Simulation summary

## LiO8 (C2), -1.6% biaxial strain in the (001) plane
OFR2 results
density of electronic states g(E) within roughly 0.2 eV on either side of the Fermi level: 0.266 states/eV per atom

## Al$_3$LuPt$_2$ (P6/mmm)
PET-OMAD-S (machine-learned potential) results
remark: without LO-TO splitting
highest optical phonon frequency at Γ: 489 1/cm

## GeMoO$_8$Y$_2$ (I-4)
r²SCAN results
volume: 11.9 Å3/atom

## CuNiSb$_2$Sr$_2$ (P-6m2), (0001)-plane biaxial strain: -2.4%
HISS+SOC results
theoretical E$_{gap}$: 0.00 eV

## AlNTi$_2$ (R3m)
BEEF-vdW results
density of electronic states g(E) within roughly 0.2 eV on either side of the Fermi level: 0.482 states/eV per atom
mean Fermi speed: 3.434 10⁵ m/s
unscreened plasma energy averaged over polarisation directions: 3.650 eV
intraband plasma frequency ω$_p$ (E ∥ ab): 4.033 eV
bare c-axis plasma frequency ω$_p$,c: 2.727 eV
⟨ρλ⟩ (orientational average): 14.57 10⁻¹⁶ Ω m²

## Ni3AuSn2 (P6/mmm)
LDA results
density of electronic states g(E) within roughly 0.2 eV on either side of the Fermi level: 0.589 states/eV per atom

## Mg2Zn3SSe4 (Cm)
PBEsol results
Debye temperature from elastic constants: 267.9 K

## Ge$_2$Pt$_2$STe (P2$_1$), 20 GPa
PET-OMAD-S (machine-learned potential) results
remark: without LO-TO splitting
highest optical phonon frequency at Γ: 354 1/cm

## Cu$_2$Hg$_2$In$_2$S$_5$Te (P1)
HISS+SOC results
theoretical E$_{gap}$: 0.84 eV

## BaNiPt$_2$ (R-3m)
r²SCAN+rVV10+SOC results
volume: 22.7 Å3/atom

## Cs2MgPbS4 (I-42m)
LDA+SOC results
CBM effective mass: 0.44 m₀

## Ba$_2$S$_2$SrTe (Cm)
TM results
remark: doubtful
CBM effective mass: 0.44 m₀